r²SCAN gives HfV2Ni4As4 in Pm a dNN(Ni–As) of 2.30 Å, a dNN(V–As) of 2.45 Å and a dNN(Hf–As) of 2.68 Å.

r²SCAN predicts that NbWPd6 in Pmm2 has a nearest-neighbour spacing d(Pd–Pd) of 2.69 Å, a dNN(Nb–Pd) of 2.72 Å and a dNN(W–Pd) of 2.72 Å.

r²SCAN gives YPt5Ge in P4/mmm a dNN(Pt–Ge) of 2.53 Å and a dNN(Y–Pt) of 2.86 Å.

r2SCAN+rVV10 gives Tl2GeSe3 in P-1 a dNN(Ge–Se) of 2.31 Å and a dNN(Tl–Se) of 3.08 Å.

r²SCAN predicts that La4RhAgAu2 in R-3m has a dNN(La–Rh) of 2.97 Å, a dNN(La–Au) of 3.12 Å and a dNN(La–Ag) of 3.32 Å.

r²SCAN gives Mg3Zr2 in R-3m a nearest-neighbour spacing d(Zr–Zr) of 3.08 Å and a nearest-neighbour spacing d(Mg–Mg) of 3.19 Å.

r2SCAN+U gives Ba5Fe3W2O15 in C2/m a dNN(W–O) of 1.89 Å, a dNN(Fe–O) of 1.91 Å and a dNN(Ba–O) of 2.79 Å.

r²SCAN predicts that double perovskite La2CuIrO6 in P2_1/c has a dNN(Cu–O) of 1.98 Å, a dNN(Ir–O) of 2.01 Å and a dNN(La–O) of 2.41 Å.

r²SCAN gives Ti10CoSb5 in I422 a dNN(Co–Sb) of 2.61 Å, a nearest-neighbour spacing d(Ti–Ti) of 2.61 Å, a dNN(Ti–Co) of 2.71 Å and a dNN(Ti–Sb) of 2.75 Å.

r²SCAN predicts that Ti3Cu2Zn in P2/m has a dNN(Ti–Cu) of 2.64 Å and a dNN(Cu–Zn) of 2.67 Å.

r²SCAN predicts that Sr2Rh2Zn3 in C2/m has a dNN(Rh–Zn) of 2.56 Å and a dNN(Sr–Rh) of 3.03 Å.

r²SCAN predicts that IrSi4P4 in P1 has a dNN(Si–P) of 2.23 Å and a dNN(Ir–Si) of 2.35 Å.